1. Y2Pd2In(100) in P4/mbm, 15.3 Å thick film: optB86b-vdW average DOS within approximately ±0.2 eV of the Fermi level 0.625 states/eV per atom
2. TaMo(010) in C2/m, 9.0 Å thick film: r2SCAN average DOS within approximately ±0.2 eV of the Fermi level 0.814 states/eV per atom
3. SrPdRuGe2 in I-4m2: optB88-vdW average DOS within approximately ±0.2 eV of the Fermi level 0.339 states/eV per atom
4. Ti6C3O2(110) in C2/m, 13.0 Å thick film: AM05 average DOS within approximately ±0.2 eV of the Fermi level 0.463 states/eV per atom
5. Ca5Zn4Ga(110) in P4/mmm, 10.2 Å thick film: r2SCAN average DOS within approximately ±0.2 eV of the Fermi level 0.646 states/eV per atom
6. V4WRu, (110) film, about 8 Å thick: LDA average DOS within approximately ±0.2 eV of the Fermi level 1.035 states/eV per atom
7. TiCoAl(001) in Cmcm, 10.0 Å thick film: HSE06 average DOS within approximately ±0.2 eV of the Fermi level 0.480 states/eV per atom
8. Sc5CN4 in I4/m: rev-vdW-DF2 average DOS within approximately ±0.2 eV of the Fermi level 0.307 states/eV per atom
9. LaVOSe2 in C2/m: PBEsol average DOS within approximately ±0.2 eV of the Fermi level 0.790 states/eV per atom, spin polarisation near the Fermi level 96.65 %, largest local magnetic moment (spin contribution) 1.892 Bohr magnetons
10. Ba6Pt2Au in P-31m, (10-10) surface, 20.5 Å film: r2SCAN average DOS within approximately ±0.2 eV of the Fermi level 0.701 states/eV per atom
11. Mg2PdBi(110) in P4/mmm, 9.3 Å thick film: MS-PBEl (remark: doubtful) average DOS within approximately ±0.2 eV of the Fermi level 0.514 states/eV per atom
12. Tc2P3 in C2/m, (100) surface, 10.2 Å film: HSE06 average DOS within approximately ±0.2 eV of the Fermi level 0.355 states/eV per atom
13. Co3PtNi2, (100) film, roughly 11 angstroms thick, using the ordered phase's crystallographic axes, outermost nickel atoms replaced by copper: PBEsol average DOS within approximately ±0.2 eV of the Fermi level 1.113 states/eV per atom, spin polarisation near the Fermi level -67.11 %, largest local magnetic moment (spin contribution) 1.933 Bohr magnetons
14. WPt2, (010) film, thickness ~8 Å, Au replacing the outermost Pt atoms: PBEsol average DOS within approximately ±0.2 eV of the Fermi level 0.908 states/eV per atom
15. TaW2S3Se3 in Cm: rVV10 average DOS within approximately ±0.2 eV of the Fermi level 0.349 states/eV per atom
16. La3Ir, (100) film, thickness ~11 Å, Y replacing the outermost La atoms: vdW-DF-C09 average DOS within approximately ±0.2 eV of the Fermi level 1.228 states/eV per atom
17. Nb4Ru5Ir in P-1: WC average DOS within approximately ±0.2 eV of the Fermi level 0.661 states/eV per atom
18. L21 ScPd2Ga: r2SCAN average DOS within approximately ±0.2 eV of the Fermi level 0.464 states/eV per atom, average band velocity magnitude at E_F 6.595 10⁵ m/s
19. AgCu9 in Pmmm: r²SCAN+rVV10 average DOS within approximately ±0.2 eV of the Fermi level 0.277 states/eV per atom
20. Rh7Ni2(0001) in P-31m, 12.8 Å thick film: PBEsol average DOS within approximately ±0.2 eV of the Fermi level 1.638 states/eV per atom, spin polarisation near the Fermi level -6.56 %, largest local magnetic moment (spin contribution) 0.618 Bohr magnetons
21. Hf3VTe8 in R-3m, sheet, 1 ML: rev-vdW-DF2 average DOS within approximately ±0.2 eV of the Fermi level 0.513 states/eV per atom
22. Ag3Cu2(110) in I4/mmm, 5.9 Å thick film: LDA (remark: doubtful) average DOS within approximately ±0.2 eV of the Fermi level 0.336 states/eV per atom
23. La2Cu2O5(010) in Pbam, 5.2 Å thick film: LDA average DOS within approximately ±0.2 eV of the Fermi level 0.323 states/eV per atom
24. Pd3Ge4 in R-3m, (11-20) surface, 9.8 Å film: PBEsol average DOS within approximately ±0.2 eV of the Fermi level 0.374 states/eV per atom